Br4Cl2Rb2Ti (space group I4/mmm)
functional: DFT-HSE06
atomic volume: 32.5 Å^3/atom

MnAl (space group Pm-3m), Au substituting for Mn, 1 in 16
functional: optB86b-vdW
electronic DOS in a window of about ±0.4 eV centered on the Fermi energy: 1.127 states/eV per atom
spin polarization P close to the Fermi level: -50.44 %

AgIn2NaTe4 (space group I-4)
functional: DSH
calculated largest spacing between adjacent energy levels near the Fermi level: 1.821 eV
calculated HOMO-LUMO gap: 1.821 eV

CaSr4Te5 (space group I4/mmm), neutral vacant tellurium site (next to 6 Sr), 30-atom supercell, referenced to the pure elements
functional: DFT-r2SCAN
E_f: 4.67 eV

MoSSe (space group P3m1), arsenic atom occupying a selenium lattice site (site 1 of 3), 16.7% As doping
functional: r2SCAN+D3(BJ)
lattice parameter a: 3.230 Å
lattice constant c: 18.77 Å
mean dopant-site bond length (CN = 3): 2.553 Å
lattice volume change on a per-atom basis: -1.318 %

Si2Ta2Ti (space group P4/mbm)
functional: DFT-r2SCAN
lattice parameter a: 6.626 Å
lattice constant c: 3.494 Å
D_calc: 10.09 g/cm3
average distance from each atom to its closest neighbor: 2.504 Å
shortest interatomic contact: 2.390 Å

AlK3O3 (space group C2/m), germanium atom occupying an aluminum lattice site, 1-in-4 replacement
functional: DFT-PBEsol
total magnetic moment per cell: 0.955 μB
largest single-site spin moment (m_max): 0.110 μB

ilmenite NiO3Ti, scandium atom occupying a nickel lattice site, 12.5% Sc doping
functional: r2SCANh
remark: not the ground state; doubtful: the run may have ended in a false, metastable or unconverged electronic or spin state
calculated largest spacing between adjacent energy levels near the Fermi level: 3.175 eV
calculated HOMO-LUMO gap: 0.000 eV

AlCu2Ta (space group P4/mmm), (110) slab, 4.0-Å-thick slab
functional: optB88-vdW
remark: doubtful
electronic DOS in a window of about ±0.2 eV centered on the Fermi energy: 0.661 states/eV per atom

AgInP2Se6 (space group P-31c), atomically thin sheet, 2L
functional: mBEEF
VBM depth below vacuum: 5.90 eV

Nb2PtRh5 (space group P4/mmm), far pair
functional: rev-vdW-DF2
remark: doubtful: it includes the strain energy of another functional's geometry
binding energy Eb of the defect pair (negative for attraction): 0.071 eV

Cu6Al (space group R-3m), (11-20) surface, 5.2 Å film
functional: DFT-r2SCAN
electronic DOS in a window of about ±0.2 eV centered on the Fermi energy: 0.369 states/eV per atom